When the aqueous-phase hydrolysis of the Zr-O linkage by water in the Zr(OH)3-OZr(OH)3 cluster representing ZrO2 (1 further explicit water, in pure water, hydrolysis) is calculated with LC-ωPBE-D3(BJ)/SMD//B3LYP-D4 (remark: this method missed its lab check; the change with temperature is unreliable; the metal has fewer neighbors than in many solids, so may react far more easily than its film; the metal may hold too few waters; ωB97M-V's barriers on metals are below measured ones; forms with a further bridge, which can be much lower, were left out), the log10 of the Eyring rate per bond in s⁻¹ (80 °C, in pure water) is 5.6 and the log10 of the Eyring rate per bond in s⁻¹ (160 °C, in pure water) is 7.0.

When aqueous Si-O scission with H3PO4 as the etching species (SiF3-OSi(OH)3 cluster for SiO2) (4 further explicit waters, etchant at 1 mol/L, associative path) is calculated with r²SCAN-D4/SMD//B3LYP-D4 (remark: this method missed its lab check; the change with temperature is unreliable; the vibrations don't confirm a saddle), the log10 of the Eyring rate per bond in s⁻¹ (80 °C, 1 mol/L of etchant) is 5.8 and the log10 of the Eyring rate per bond in s⁻¹ (160 °C, 1 mol/L of etchant) is 4.9.